With optB88-vdW on rev-vdW-DF2 geometries, we obtain for an ordered monolayer of the phosphonic acid C4H11O3P (R-PO(OH)2 → RPO3H* + ½ H2, R = butyl) on adsorbate-free Ag(111) surface (coverage 4.63 molecules nm⁻², 1 per surface cell) (remark: not checked against measurements; noisy by about 0.05 eV) a work function Φ of the uncoated substrate of 4.78 eV. With r2SCAN+rVV10 on rev-vdW-DF2 geometries, we obtain for an ordered monolayer of the carboxylic acid C19H38O2 (R-COOH → RCOO* + ½ H2, R = octadecyl) on adsorbate-free W(110) surface (coverage 3.54 molecules nm⁻², 1 per surface cell) (remark: not checked against measurements) a work function Φ of the uncoated substrate of 5.02 eV.